Simulation summary

r2SCAN meta-GGA predicts that a Zn atom (neighbours O at 1.89, 1.96 and 1.98 Å; nearest metal In at 2.77 Å; 1.91 Å from the defect) with the most spin in its sphere at an O vacancy (charge +1; the missing O was bonded to 3 In and 1 Zn; nearest metals Zn at 1.9 Å, In at 2.1 Å, In at 2.6 Å, In at 2.6 Å and In at 3.2 Å) in amorphous In-Ga-Zn-O (In:Ga:Zn = 2:1:3) (remark: not checked against measurements; a learned potential made the glass; it may ionize in a larger cell; the isotropic part lacks core polarization; this form is never the stable one in HSE06) has an isotropic ⁶⁷Zn hyperfine coupling of 286 MHz, a principal ⁶⁷Zn hyperfine value (smallest in size) of 273 MHz, a principal ⁶⁷Zn hyperfine value (middle in size) of 277 MHz and a principal ⁶⁷Zn hyperfine value (largest in size) of 308 MHz.